Computed values

compound & space group & theory & result \\
\hline
BeCd4Se2Te3 & Cm & GGA-PBEsol & directionally averaged hole effective mass (harmonic mean) 0.200 m₀ \\
Cs2SrCaH6 & Fm-3m & BEEF-vdW & directionally averaged hole effective mass (harmonic mean) 1.150 m₀ \\
YSc3S6 & Cm & r2SCAN+D3(BJ) & directionally averaged hole effective mass (harmonic mean) 0.952 m₀; maximum phonon frequency at Γ (simulation cell) 355.8 1/cm; mixing energy relative to Sc2S3 and Y2S3 in the P-3m1 structure 15.88 meV/atom \\
Na2LaBiSeS3 & Pm & r²SCAN & directionally averaged hole effective mass (harmonic mean) 0.561 m₀; maximum phonon frequency at Γ (simulation cell) 247.6 1/cm; mixing energy relative to Na2LaBiS4 and Na2LaBiSe4 in the P2/m structure 10.06 meV/atom \\